Computed values

[Boltzmann equation in r2SCAN+rVV10] Ga4Bi3As (P-43m, cubic): fraction of the phonon thermal conductivity carried by interband tunneling at 300 K (r2SCAN BTE) = 1.00 %, mean relative spectral width of the phonon modes at 300 K from Boltzmann transport theory at the r²SCAN level = 0.70 %
[r²SCAN] Zr5AlSn2(1 0 0) surface (I4/mcm, tetragonal): specific surface energy = 1.63 J/m2
[r²SCAN] ScInTe3 (Pnma): ε_elec from r2SCAN = 9.93
[r²SCAN] chalcopyrite CuBS2: ΔEf = -0.45 eV/atom
[r²SCAN] RuCu2Ga7 (P4/mnc, tetragonal): plasma frequency anisotropy ωp,mid/ωp,max along the principal axes = 1, integrated solar absorptance A_sol of an optically flat surface = 39 %, luminous transmittance in daylight (10 nm film) = 14 %, LSPR quality factor −ε′/ε″ (λ = 532 nm) = 0.00, reflectance R at λ = 532 nm = 60 %, polarised reflectance contrast ΔR at 532 nm = 2 points
[r²SCAN] Mn2Fe3In3 (Immm), (001) surface: specific surface energy = 0.98 J/m2
[r2SCAN+rVV10] PdSnSe3 (C2/m): ΔEf = -0.37 eV/atom
[HSE06+D3] K2Sb4S7 (C2/c, monoclinic): calculated Eg (direct) = 2.09 eV, bandgap calculated with spin–orbit coupling (SOC) = 1.83 eV, density = 3.99 g cm⁻³, decomposition energy (negative if stable) = -3 meV/atom
[Meep, on r2SCAN] MoIr7 (Fm-3m, cubic): photomask dense-line image contrast = 92.0 %, two-pitch best-focus delta of the mask = 14.4 nm
[r²SCAN] KBaGa (Cmcm): magnetization M = 0.00 μ_B/atom
[r²SCAN] MnCd (Pm-3m, cubic): density = 7.65 g cm⁻³, decomposition energy (negative if stable) = 72 meV/atom, E_coh per atom = 2.08 eV/atom, density of states at the Fermi level = 0.43 per eV per atom
[HSE06] TlAc3O6 (Cmc21, orthorhombic): calculated Eg (direct) = 3.21 eV, density = 8.94 g cm⁻³, decomposition energy (negative if stable) = -29 meV/atom